First-principles data

Task: estimate the rev-vdW-DF2 result for an ordered monolayer of the carboxylic acid C12H22O2 (R-COOH → RCOO* + ½ H2, R = undec-10-enyl) on bare Ir(111) surface (3.93 molecules/nm², 1 per cell) (remark: not checked against measurements; a thicker slab probably binds a little more strongly).
Answer: reaction energy per molecule relative to the uncoated surface and gas-phase molecules (negative = favorable) -1.57 eV and area-normalised energy of reaction between the uncoated substrate and the vapour (negative when exothermic) -6.2 eV/nm²

Q: What does optB88-vdW on rev-vdW-DF2 geometries give for an ordered monolayer of the amine C4H11N (R-NH2 → RNH2*, R = butyl) on bare Ta(110) surface (5.21 molecules/nm², 2 per cell) (remark: not checked against measurements)?
A: The reaction energy per molecule relative to the uncoated surface and gas-phase molecules (negative = favorable) is -1.31 eV.

Task: estimate the r2SCAN+rVV10 on rev-vdW-DF2 geometries result for an ordered monolayer of the thiol C10H5F17S (R-SH → RS* + ½ H2, R = 1H,1H,2H,2H-perfluorodecyl) on bare TiC(100) (3.06 molecules per nm², 2 per cell) (remark: not checked against measurements).
Answer: reaction energy per molecule relative to the uncoated surface and gas-phase molecules (negative = favorable) -1.63 eV and work function of the surface without the monolayer 4.55 eV

Task: estimate the optB88-vdW on rev-vdW-DF2 geometries result for an ordered monolayer of the phosphonic acid C8H19O3P (R-PO(OH)2 → RPO3H* + H*, R = octyl, H* on a surface anion) on bare rutile SnO2(110) (4.66 molecules per nm², 2 per cell) (remark: not checked against measurements; sensitive to the slab's thickness; not every molecule is bonded to the surface; a proton has passed between the heads, so the equation gives their average form).
Answer: reaction energy per molecule relative to the uncoated surface and gas-phase molecules (negative = favorable) -3.53 eV

Task: estimate the r2SCAN+rVV10 on rev-vdW-DF2 geometries result for an ordered monolayer of the amine C10H6F17N (R-NH2 → RNH2*, R = 1H,1H,2H,2H-perfluorodecyl) on pristine α-Al<sub>2</sub>O<sub>3</sub>(1-102) (3.08 molecules/nm², 3 per cell) (remark: not checked against measurements).
Answer: reaction energy per molecule relative to the uncoated surface and gas-phase molecules (negative = favorable) -2.71 eV

Q: What does rev-vdW-DF2 give for an ordered monolayer of the sulfonic acid C18H38O3S (R-SO3H → RSO3* + H*, R = octadecyl, H* on a surface anion) on bare tetragonal SrTiO3(001), TiO2-ended (2.2 molecules/nm², 2 per cell) (remark: not checked against measurements)?
A: The reaction energy per molecule relative to the uncoated surface and gas-phase molecules (negative = favorable) is -3.96 eV and the area-normalised energy of reaction between the uncoated substrate and the vapour (negative when exothermic) is -8.7 eV/nm².

Task: estimate the BEEF-vdW on rev-vdW-DF2 geometries result for an ordered monolayer of the phosphonic acid C8H19O3P (R-PO(OH)2 → RPO3H* + H*, R = octyl, H* on a surface anion) on bare (100) surface of MgO (3.79 molecules/nm², 1 per cell) (remark: not checked against measurements).
Answer: reaction energy per molecule relative to the uncoated surface and gas-phase molecules (negative = favorable) -2.22 eV

Q: What does optB88-vdW on rev-vdW-DF2 geometries give for an ordered monolayer of the carboxylic acid C13H26O2 (R-COOH → RCOO* + ½ H2, R = dodecyl) on bare WC(0001), ending in W (5.47 molecules/nm², 2 per cell) (remark: not checked against measurements; a carboxylate has bent over, and binds through its carbon too)?
A: The reaction energy per molecule relative to the uncoated surface and gas-phase molecules (negative = favorable) is -3.55 eV.

Q: What does r2SCAN+rVV10 on rev-vdW-DF2 geometries give for an ordered monolayer of the carboxylic acid C3H6O2 (R-COOH → RCOO* + ½ H2, R = ethyl) on bare Ag(111) surface (5.56 molecules/nm², 2 per cell) (remark: not checked against measurements)?
A: The reaction energy per molecule relative to the uncoated surface and gas-phase molecules (negative = favorable) is -0.63 eV and the work function of the surface without the monolayer is 4.53 eV.

Task: estimate the rev-vdW-DF2 result for an ordered monolayer of the thiol C18H38S (R-SH → RS* + ½ H2, R = octadecyl) on bare Co(0001) (3.81 molecules per nm², 1 per cell) (remark: not checked against measurements).
Answer: reaction energy per molecule relative to the uncoated surface and gas-phase molecules (negative = favorable) -3.17 eV, area-normalised energy of reaction between the uncoated substrate and the vapour (negative when exothermic) -12.1 eV/nm² and work function of the surface without the monolayer 5.22 eV

Task: estimate the optB88-vdW on rev-vdW-DF2 geometries result for an ordered monolayer of the phosphonic acid C2H7O3P (R-PO(OH)2 → RPO3H* + H*, R = ethyl, H* on a surface anion) on bare (10-10) surface of AlN (4.32 molecules/nm², 2 per cell) (remark: not checked against measurements; protons moved, so the layer isn't quite the equation's product; the molecules pull a cation off the surface, and may etch it).
Answer: reaction energy per molecule relative to the uncoated surface and gas-phase molecules (negative = favorable) -6.03 eV

Q: What does rev-vdW-DF2 give for an ordered monolayer of the alkyne C10H18 (Si-H* + R-C≡CH → Si-CH=CHR*, R = octyl) on H-passivated Si(110) surface with one H per top-layer Si (4.79 molecules/nm², 2 per cell) (remark: not checked against measurements)?
A: The reaction energy per molecule relative to the uncoated surface and gas-phase molecules (negative = favorable) is -2.59 eV and the area-normalised energy of reaction between the uncoated substrate and the vapour (negative when exothermic) is -12.4 eV/nm².